According to PBEsol, Ti3FeAl4 in P4/mmm has a mean density of states in a window of roughly ±0.2 eV centred on EF of 0.960 states/eV per atom.
At the PBEsol level, Au5 Bi2 Co1 In2 in P3m1 (pressure: 2 GPa) (remark: doubtful) shows a mean density of states in a window of roughly ±0.2 eV centred on EF of 0.475 states/eV per atom.
According to HSE06, Ca2 Ga3 La1 Pd1 Pt2 in Amm2 has a mean density of states in a window of roughly ±0.2 eV centred on EF of 0.409 states/eV per atom.
At the optB88-vdW level, Ge2 Ta2 W1 in P4/mbm shows a mean density of states in a window of roughly ±0.2 eV centred on EF of 0.565 states/eV per atom.